According to GAM, the (11-20) face of Ni₂CoIrSc₄ (space group R-3m) (4.4 Å thin film) has a theoretical band gap of 0.00 eV.
According to r²SCAN+D3(BJ), Pd₂CaPAs (space group I4mm) has an electronic DOS in a window of about ±0.2 eV centered on the Fermi energy of 0.359 states/eV per atom.
At the GGA-PBEsol level, Al₃PtRhRu (space group Amm2) shows a bulk modulus of 215 GPa.
According to MS2, Sn₃Si₃N₈ (space group Pm) has a mixing energy relative to Si₃N₄ and Sn₃N₄ in the P63/m structure of 127.3 meV/atom.
According to r2SCAN meta-GGA, gallium on the aluminum site in AlCuNiCo (space group F-43m) (site fraction 1/8) has a lattice parameter a of 5.630 Å, an avg. dopant–NN distance (8 neighbors) of 2.434 Å and a volume change per atom of 0.101 %.
At the r2SCAN meta-GGA level, Sn₈AuCu (space group C222) shows a density ρ of 8.123 g/cm^3, a mean NN distance of 2.796 Å, a lattice parameter a of 6.408 Å, a b of 12.00 Å, a lattice constant c of 6.435 Å and a mean Au–neighbor distance (8 nearest neighbors) of 2.893 Å.
According to r2SCAN meta-GGA, Au₃ZnPt₄ (space group Fmm2) has a transverse acoustic velocity v_T in polycrystalline form of 1.431 km s⁻¹ and a θ_D^el of 192.0 K.
At the DFT-LDA level, the (100) face of Cu₄Pt₅ (space group I4/mmm) (4.0 Å thin film) shows a work function φ of 5.16 eV.